Calculated properties

- amorphous Ga-Zn oxide (Ga:Zn = 1:1), O atom (neighbours Ga at 1.85 Å (which has 4 O), Ga at 1.86 Å (5 O), Ga at 1.96 Å (4 O); 2.92 Å from the defect) at an O vacancy (charge +1; the missing O was bonded to 2 Ga and 1 Zn; nearest metals Ga at 1.8 Å, Ga at 1.9 Å, Zn at 2.6 Å, Ga at 3.5 Å and Ga at 3.8 Å): HSE06 on r2SCAN geometries (remark: a learned potential made the glass; this form is never the stable one in HSE06) atomic s spin population ρ_s in the PAW sphere 0.004 electrons, on-site p spin magnetisation within the PAW radius 0.048 electrons